* substrate-free ZrO2 film 8 cation layers thick, cut parallel to the (101) plane of the monoclinic P21/c crystal, bare surfaces: LDA on r2SCAN+rVV10 geometries (remark: not checked against measurements) E_surf (mean of both faces) 1.86 J/m2, total energy relative to the bulk m-phase (P21/c) 601.9 meV per cation, magnitude of the vacuum-level step across the film 0.01 eV
* substrate-free Hf0.5Zr0.5O2 film 4 cation layers thick, cut parallel to the (-111) plane of the monoclinic P21/c crystal, interleaved Hf and Zr atomic planes, adsorbate-free: one-shot HSE06 on r2SCAN+rVV10 orbitals and geometries (remark: not checked against measurements) E_surf (mean of both faces) 1.08 J/m2, total energy relative to the bulk m-phase (P21/c) 371.5 meV per cation
* substrate-free HfO2 film 6 cation layers thick, cut parallel to the (100) plane of the monoclinic P21/c crystal, +3% in-plane biaxial strain, unpassivated: HSE06 on r2SCAN+rVV10 geometries (remark: not checked against measurements) E_surf (mean of both faces, relative to the equally strained crystal) 1.70 J/m2, energy relative to the unstrained bulk monoclinic (P21/c) phase 585.8 meV per cation, parent-crystal energy at the film's strain, referenced to the bulk monoclinic P21/c phase at zero strain 74.7 meV per cation, magnitude of the vacuum-level step across the film 0.00 eV